{"formula": "Sn₂Se₃ (tin sesquiselenide)", "sg": "Cc", "case": "neutral v_Se center (site 2 of 3), 30-atom cell, Se-rich", "xc": "r2SCAN", "defect formation energy [eV]": 0.9}
{"formula": "Sr₂Ni₃ intermetallic", "sg": "P3̄m1", "case": "(101̄0) slab, 7.0 Å film", "xc": "TM", "magnetic moment [μ_B/atom]": 0.2}
{"formula": "Ag2B2SSe3", "sg": "C2", "xc": "PBEsol", "isotropic shear modulus μ (Hill approximation) [GPa]": 23.58, "VRH-averaged elastic modulus E [GPa]": 64.80, "ν_VRH": 0.374, "aggregate compressional wave velocity V_P [km s⁻¹]": 4.446, "aggregate shear-wave velocity V_S [km s⁻¹]": 1.995}
{"formula": "Ti₆RuCu₅ intermetallic", "sg": "Cmm2", "case": "(0 1 0) slab, 19.6 Å film", "xc": "LDA", "density of states within about 0.2 eV of the Fermi energy [states/eV per atom]": 0.805}
{"formula": "BaMgAgGa", "sg": "R3m", "case": "neutral Mg-on-Ag antisite, 32-atom cell", "xc": "r2SCAN", "average nearest-neighbor outward relaxation at the defect site [Å]": 0.032, "greatest distance moved by any host atom [Å]": 0.205}
{"formula": "ZnCd₃STeSe₂", "sg": "Amm2", "xc": "Stillinger-Weber (force field)", "B_0 [GPa]": 58}
{"formula": "In₃GaBi₄ intermetallic", "sg": "P4̄3m", "xc": "r2SCAN", "unit-cell parameter a [Å]": 6.457}
{"formula": "Zr₁₀Ga₆C (zirconium gallium carbide)", "sg": "P3̄1m", "xc": "LDA", "density of states within about 0.4 eV of the Fermi energy [states/eV per atom]": 0.861}
{"formula": "PdFeCl₄ (palladium iron chloride)", "sg": "I4̄", "case": "Al_Fe center, 1 in 4", "xc": "HSE06", "computed width of the largest electronic gap close to E_F [eV]": 1.516, "computed E_LUMO − E_HOMO [eV]": 1.516, "total magnetic moment per cell [Bohr magnetons]": 11, "maximum local spin moment [Bohr magnetons]": 3.973}
{"formula": "Pd₃PtSn₈ intermetallic", "sg": "Pm3̄m", "xc": "r2SCAN-L", "V/N [Å³/atom]": 23}
{"formula": "K2Ir2TeSe3", "sg": "Cm", "xc": "PBEsol", "V/N [Å³/atom]": 24}
{"formula": "Cu₂Ca₂AsSb", "sg": "P6̄m2", "case": "(112̄0) slab, 6.4 Å film", "xc": "HSE06", "remark": "doubtful: it includes the strain energy of another functional's geometry", "E_surf [J/m^2]": 0.9}
{"formula": "V₃Ru intermetallic", "sg": "Cmcm", "case": "(0 0 1) slab, 10.4 Å film", "xc": "HSE03", "density of states within about 0.2 eV of the Fermi energy [states/eV per atom]": 0.740}
{"formula": "In₆Al₇ intermetallic", "sg": "R3̄m", "xc": "PBEsol", "wavenumber of the lowest-lying optical phonon at the Brillouin zone centre (negative if imaginary) [1/cm]": 27.93}
{"formula": "WTiMo₂S₈ (tungsten titanium molybdenum sulfide)", "sg": "Imm2", "xc": "LDA", "density of states within about 0.4 eV of the Fermi energy [states/eV per atom]": 0.297}
{"formula": "CrZn4Ir4", "sg": "Cm", "xc": "r2SCAN", "mean nearest-neighbour (NN) distance of iridium for a coordination number of 12 [Å]": 2.697, "mean nearest-neighbour (NN) distance of zinc for a coordination number of 12 [Å]": 2.702}
{"formula": "AuBiTe (gold bismuth telluride)", "sg": "P2₁3", "case": "(0 0 1) slab, 13.8 Å film", "xc": "HSE12s", "density of states within about 0.2 eV of the Fermi energy [states/eV per atom]": 0.368}
{"formula": "LiCrGe2O6", "sg": "C2/c", "case": "(001) surface, 5.1 Å film", "xc": "HSE06", "magnetic moment [μ_B/atom]": 0.3}
{"formula": "La₃Cu intermetallic", "sg": "Pnma", "case": "(1 0 0) slab, 10.5 Å film", "xc": "r2SCAN+SOC", "vacuum work function [eV]": 2.9}
{"formula": "LiCdInTe₃ (lithium cadmium indium telluride)", "sg": "P1", "xc": "HSE06", "V/N [Å³/atom]": 34}
{"formula": "MgScIrNi intermetallic", "sg": "F4̄3m", "case": "(1 1 0) slab, 4.4 Å film", "xc": "PET-OMat-S (machine-learned potential)", "E_surf [J/m^2]": 1.4}
{"formula": "SnS (stannous sulfide)", "sg": "Cmc2₁", "case": "two-dimensional crystal, 5 layers", "xc": "HISS", "computed smallest valence-to-conduction band gap at the same k-point [eV]": 1.937, "experiment": "bulk SnS (α, orthorhombic): smallest direct gap 1.3 eV"}
{"formula": "Ba2TiFeO6", "sg": "Fm-3m", "case": "V substituting for Ti, 1 in 4", "xc": "PBEsol+DMFT", "maximum dynamically screened moment of a d shell in the paramagnetic state [Bohr magnetons]": 4.368, "highest instantaneous on-site magnetic moment of the d electrons [Bohr magnetons]": 4.439}
{"formula": "Mg₂PdO₄ (magnesium palladium oxide)", "sg": "Imma", "case": "neutral v_Mg center (4-fold site), 56-atom cell", "xc": "PBEsol", "remark": "doubtful: the moment doesn't fit the electron count, so bands are partly filled on this k-mesh", "total magnetic moment per cell [Bohr magnetons]": 1.629, "maximum local spin moment [Bohr magnetons]": 0.335}